At the TASK level, the oxygen vacancy with an added hydrogen atom near the interface of monoclinic HfO<sub>2</sub>(001) deposited on amorphous SiO<sub>2</sub> (d = 0.8 Å from interface 2 into m-HfO<sub>2</sub>) (remark: one site in one model; a metastable level in HSE06; the passivant doesn't stay bonded at the defect; includes a wider rearrangement of the stack; its depth differs with its charge; the same calculation in HSE06 missed its lab check) shows a defect level (+3/+2) measured from the valence band edge of monoclinic HfO<sub>2</sub> of 3.28 eV.